DFT results

crystal & case & theory & remark & result \\
\hline
aqueous-phase scission of the aluminum–nitrogen bond in AlF2(H2O)-NHAl(OH)2(H2O) (a molecular model for AlN) by HCl & 3 further explicit waters, etchant at 1 mol/L, its parts already together, a path on which the metal first binds the new group & ωB97M-V/C-PCM//B3LYP-D4 & this method missed its lab check; the metal has fewer neighbors than in many solids, so may react far more easily than its film; the metal may hold too few waters; ωB97M-V's barriers on metals are below measured ones; forms with a further bridge, which can be much lower, were left out & ΔG‡(25 °C, largest rise from reactants or any earlier minimum) 69.1 kJ mol⁻¹; log10(k_Eyring/s⁻¹) per bond at 25 °C with 1 mol/L pre-associated etchant 0.7 \\
oxidation of the In–P bond in the InP cluster model In(OH)2(H2O)-PH2 by H2O2 in aqueous solution & 4 further explicit waters, etchant at 1 mol/L, a second alternative to the lowest path found, multistep oxidation & ωB97M-V/SMD//B3LYP-D4 & this method missed its lab check; probably too high, as this functional overestimates saddles with a long O-O bond; the metal has fewer neighbors than in many solids, so may react far more easily than its film; the metal may hold too few waters; ωB97M-V's barriers on metals are below measured ones & ΔG‡(25 °C, largest rise from reactants or any earlier minimum) 132.3 kJ mol⁻¹ \\
Si-H scission by HF (aq., Si(SiH3)3-H cluster for Si) & 6 further explicit waters, etchant at 1 mol/L, associative path & ωB97M-V/C-PCM//B3LYP-D4 & this method missed its lab check & ΔG‡(25 °C, largest rise from reactants or any earlier minimum) 107.9 kJ mol⁻¹; log10 k (Eyring, per bond, k in s⁻¹, 25 °C, 1 M etchant) -6.1 \\
reaction of the F⁻ anion with WO2(OH)–OWO2OH (model compound for WO3) that cleaves the W–O linkage in water & 3 further explicit waters, etchant at 1 mol/L, a path on which the metal first binds the new group & ωB97M-V/SMD//B3LYP-D4 & this method missed its lab check; rough, as its top isn't a saddle; the metal has fewer neighbors than in many solids, so may react far more easily than its film; the metal may hold too few waters; ωB97M-V's barriers on metals are below measured ones; forms with a further bridge, which can be much lower, were left out & ΔG‡(25 °C, largest rise from reactants or any earlier minimum) 33.2 kJ mol⁻¹; log10 k (Eyring, per bond, k in s⁻¹, 25 °C, 1 M etchant) 7.0 \\
aqueous-phase scission of the niobium–oxygen bond in NbO(OH)2-ONbO(OH)2 (a molecular model for Nb2O5) by HF & 3 further explicit waters, etchant at 1 mol/L, a path on which the metal first binds the new group & ωB97M-V/SMD//B3LYP-D4 & this method missed its lab check; the metal has fewer neighbors than in many solids, so may react far more easily than its film; the metal may hold too few waters; ωB97M-V's barriers on metals are below measured ones; forms with a further bridge, which can be much lower, were left out & ΔG‡(25 °C, largest rise from reactants or any earlier minimum) 37.2 kJ mol⁻¹; log10 k (Eyring, per bond, k in s⁻¹, 25 °C, 1 M etchant) 6.3 \\
Si-Si bond of the SiGe cluster model SiF3-Si(GeH3)3 undergoing oxidation by HO2⁻ in aqueous solution & 3 further explicit waters, etchant at 1 mol/L, an alternative to the lowest path found, multistep oxidation & r2SCAN-D4/SMD//B3LYP-D4 & this method missed its lab check; rough, as a constrained structure stands in for a saddle & ΔG‡(25 °C, largest rise from reactants or any earlier minimum) 45.6 kJ mol⁻¹ \\
cleavage of the Si–N bond by aqueous OH⁻ in the SiF3-N(CH3)2 cluster model of SiCN & 3 further explicit waters, etchant at 1 mol/L, associative path & PBE0-D3(BJ)/SMD//B3LYP-D4 & this method missed its lab check; ωB97M-V's Si-N barriers are far below those from measured etch rates & ΔG‡(25 °C, largest rise from reactants or any earlier minimum) 48.5 kJ mol⁻¹; log10 k (Eyring, per bond, k in s⁻¹, 25 °C, 1 M etchant) 4.3 \\
aqueous cleavage of the Ge-O bond of Ge(GeH3)3-OH (a cluster model of germanium) by HF2⁻ & 3 further explicit waters, etchant at 1 mol/L, associative path & LC-ωPBE-D3(BJ)/SMD//B3LYP-D4 & this method missed its lab check & ΔG‡(25 °C, largest rise from reactants or any earlier minimum) 44.1 kJ mol⁻¹; log10 k (Eyring, per bond, k in s⁻¹, 25 °C, 1 M etchant) 5.1 \\
cleavage of the Si–O bond by aqueous OH⁻ in the SiF3-OSiH3 cluster model of SiO2 & 6 further explicit waters, etchant at 1 mol/L, associative path & ωB97M-V/C-PCM//B3LYP-D4 & this method missed its lab check & ΔG‡(25 °C, largest rise from reactants or any earlier minimum) 55.2 kJ mol⁻¹; log10 k (Eyring, per bond, k in s⁻¹, 25 °C, 1 M etchant) 3.1 \\
Si-C cleavage by NH2O⁻(aq) in Si(OH)2F-CH2SiH3 (cluster model for SiC or SiCO) & 3 further explicit waters, etchant at 1 mol/L, associative path & ωB97M-V/SMD//B3LYP-D4 & this method missed its lab check; B3LYP-D4 and ωB97M-V disagree, so the saddle may be misplaced & ΔG‡(25 °C, largest rise from reactants or any earlier minimum) 137.9 kJ mol⁻¹; log10 k (Eyring, per bond, k in s⁻¹, 25 °C, 1 M etchant) -11.4; log_10 of the second-order transition-state theory rate constant per bond in M⁻¹ s⁻¹ (25 °C, dilute limit) -5.2 \\
aqueous oxidation of the Ge-Si bond of Ge(OH)2-Si on an edge of a ten-atom cage cut from silicon and capped with H, as on a (100) face, with Si elsewhere (a cluster model of SiGe) by peracetic acid & 3 further explicit waters, etchant at 1 mol/L, an alternative to the lowest path found, multistep oxidation & LC-ωPBE-D3(BJ)/SMD//B3LYP-D4 & this method missed its lab check; ωB97M-V's barriers for Ge and SiGe are far above those from measured etch rates & ΔG‡(25 °C, largest rise from reactants or any earlier minimum) 120.5 kJ mol⁻¹ \\
Si–Si oxidation reaction between the ClO⁻ anion and the SiH2(OH)–SiH3 molecular cluster model of silicon in water & 3 further explicit waters, etchant at 1 mol/L, an alternative to the lowest path found, multistep oxidation & ωB97M-V/C-PCM//B3LYP-D4 & this method missed its lab check; only the oxidant's O transfer was searched, and its Cl transfer may be much faster & ΔG‡(25 °C, largest rise from reactants or any earlier minimum) 38.1 kJ mol⁻¹ \\
Si(NHSiH3)(OH)2-NHSiH3 + NH4⁺/HF2⁻ reaction in water (Si–N cleavage, silicon nitride cluster model) & 3 further explicit waters, etchant at 1 mol/L, its parts already together, associative path & r2SCAN-D4/SMD//B3LYP-D4 & this method missed its lab check; ωB97M-V's Si-N barriers are far below those from measured etch rates & ΔG‡(25 °C, largest rise from reactants or any earlier minimum) 41.0 kJ mol⁻¹; log10(k_Eyring/s⁻¹) per bond at 25 °C with 1 mol/L pre-associated etchant 5.6 \\
Zn–O scission by HF2⁻(aq) in a cluster model of In, Ga, Zn or Sn oxide such as IGZO or ITO (Zn(OH)(H2O)2–OIn(OH)2(H2O)) & 3 further explicit waters, etchant at 1 mol/L, a path on which the metal first binds the new group & r2SCAN-D4/SMD//B3LYP-D4 & this method missed its lab check; the metal has fewer neighbors than in many solids, so may react far more easily than its film; the metal may hold too few waters; ωB97M-V's barriers on metals are below measured ones; forms with a further bridge, which can be much lower, were left out & free energy of activation ΔG_act (25 °C, max. rise from reactants or any prior minimum, even off-path) 28.6 kJ mol⁻¹; log10 k (Eyring, per bond, k in s⁻¹, 25 °C, 1 M etchant) 7.8 \\
the aqueous cleavage of the Al-N bond of AlCl2(H2O)-NHAl(OH)2(H2O) (a cluster model of AlN) by HCl & 3 further explicit waters, etchant at 1 mol/L, its parts already together, a path on which the metal first binds the new group & ωB97M-V/SMD//B3LYP-D4 & this method missed its lab check; a structure keeps a stray imaginary mode; the metal has fewer neighbors than in many solids, so may react far more easily than its film; the metal may hold too few waters; ωB97M-V's barriers on metals are below measured ones; forms with a further bridge, which can be much lower, were left out & ΔG‡(25 °C, largest rise from reactants or any earlier minimum) 82.1 kJ mol⁻¹; log10(k_Eyring/s⁻¹) per bond at 25 °C with 1 mol/L pre-associated etchant -1.6 \\
aqueous Si-O hydrolysis of Si(OH)3-OPO(OH)2 with NH3 as helper (cluster model of phosphosilicate glass) & 3 further explicit waters, etchant at 1 mol/L, associative path & LC-ωPBE-D3(BJ)/SMD//B3LYP-D4 & this method missed its lab check & ΔG‡(25 °C, largest rise from reactants or any earlier minimum) 48.3 kJ mol⁻¹; log10 k (Eyring, per bond, k in s⁻¹, 25 °C, 1 M etchant) 4.3 \\
SiH2(SiH3)-H + F⁻ + NH4⁺ (aq), Si-H bond cleavage (Si cluster) & 3 further explicit waters, etchant at 1 mol/L, its parts already together, associative path & PBE0-D3(BJ)/SMD//B3LYP-D4 & this method missed its lab check & ΔG‡(25 °C, largest rise from reactants or any earlier minimum) 85.9 kJ mol⁻¹; log10(k_Eyring/s⁻¹) per bond at 25 °C with 1 mol/L pre-associated etchant -2.3 \\
Si–C bond cleavage in the low-k organosilicate cluster model Si(OSiH3)2(OH)–CH3 by OH⁻ with N(CH3)4⁺ in aqueous solution & 3 further explicit waters, etchant at 1 mol/L, its parts already together, associative path & r2SCAN-D4/SMD//B3LYP-D4 & this method missed its lab check; B3LYP-D4 and ωB97M-V disagree, so the saddle may be misplaced & ΔG‡(25 °C, largest rise from reactants or any earlier minimum) 141.4 kJ mol⁻¹; log10(k_Eyring/s⁻¹) per bond at 25 °C with 1 mol/L pre-associated etchant -12.0 \\
the aqueous cleavage of the Si-Si bond of SiH2(SiH3)-SiH3 (a cluster model of silicon) by HF2⁻ & 4 further explicit waters, etchant at 1 mol/L, an alternative to the lowest path found, direct path with no adduct & ωB97M-V/SMD//B3LYP-D4 & this method missed its lab check & ΔG‡(25 °C, largest rise from reactants or any earlier minimum) 105.3 kJ mol⁻¹ \\
oxidation of the Ga–P bond in the GaP cluster model Ga(OH)2(H2O)-PH2 by H2O2 in aqueous solution & 6 further explicit waters, etchant at 1 mol/L, multistep oxidation & r2SCAN-D4/SMD//B3LYP-D4 & this method missed its lab check; the metal has fewer neighbors than in many solids, so may react far more easily than its film; the metal may hold too few waters; ωB97M-V's barriers on metals are below measured ones & ΔG‡(25 °C, largest rise from reactants or any earlier minimum) 58.0 kJ mol⁻¹; log10 k (Eyring, per bond, k in s⁻¹, 25 °C, 1 M etchant) 2.6 \\
H3O⁺-assisted cleavage of the Si–N bond of Si(NHSiH3)2(OH)-NHSiH3 (a Si3N4 model cluster) by H3PO4 in water & 3 further explicit waters, etchant at 1 mol/L, its parts already together, associative path & LC-ωPBE-D3(BJ)/SMD//B3LYP-D4 & this method missed its lab check; ωB97M-V's Si-N barriers are far below those from measured etch rates & ΔG‡(25 °C, largest rise from reactants or any earlier minimum) 39.2 kJ mol⁻¹; log10(k_Eyring/s⁻¹) per bond at 25 °C with 1 mol/L pre-associated etchant 5.9 \\
aqueous-phase reaction of HF with SiF3-Si(OH)3 (Si cluster model) that breaks the Si-Si bond & 3 further explicit waters, etchant at 1 mol/L, associative path & ωB97M-V/SMD//B3LYP-D4 & this method missed its lab check & free energy of activation ΔG_act (25 °C, max. rise from reactants or any prior minimum, even off-path) 78.7 kJ mol⁻¹; log10 k (Eyring, per bond, k in s⁻¹, 25 °C, 1 M etchant) -1.0; log_10 of the second-order transition-state theory rate constant per bond in M⁻¹ s⁻¹ (25 °C, dilute limit) -0.6 \\
splitting in aqueous solution, by the F⁻ anion with the NH4⁺ cation, of the Si–N bond in the Si(NH2)(OH)2-NH2 cluster used to model silicon nitride & 3 further explicit waters, etchant at 1 mol/L, its parts already together, associative path & LC-ωPBE-D3(BJ)/SMD//B3LYP-D4 & this method missed its lab check; ωB97M-V's Si-N barriers are far below those from measured etch rates & ΔG‡(25 °C, largest rise from reactants or any earlier minimum) 44.6 kJ mol⁻¹; log10(k_Eyring/s⁻¹) per bond at 25 °C with 1 mol/L pre-associated etchant 5.0 \\
the aqueous cleavage of the Si-Si bond of SiF3-SiH2SiH3 (a cluster model of silicon) by HF2⁻ & 3 further explicit waters, etchant at 1 mol/L, an alternative to the lowest path found, associative path & LC-ωPBE-D3(BJ)/SMD//B3LYP-D4 & this method missed its lab check; rough, as a constrained structure stands in for a saddle & ΔG‡(25 °C, largest rise from reactants or any earlier minimum) 77.6 kJ mol⁻¹ \\